Computed values

- amorphous SiO2 with 4.1 OH per nm², band of the rock of SiH2 bonded to I and O (mixed with the skeletal bend at SiH2 bonded to I and O; twist of SiH2 bonded to I and O; one mode per cell) at the reacting site after the step O-H* + SiH2I2 → O-SiH2I* + HI, 1.5 nm² cell: rev-vdW-DF2 (remark: not checked against measurements; one small patch, and a learned potential made the glass; the product may have lower forms) IIR per cell (E ⊥ surface) 3.2 km/mol
- H-terminated Si(100)-(2×1) (one H per dimer atom), band of the bend of SiH bonded to three Si (4 modes per cell) at the reacting site after the step Si-H* + Si(nPr)Cl3 → Si-Si(nPr)Cl2* + HCl, cell area 1.2 nm²: r2SCAN+rVV10 (remark: not checked against measurements; this method's intensities are noisy on Si and Ge, and weak ones by twofold or more; the product may have lower forms) IIR per cell (E ⊥ surface) 0.7 km/mol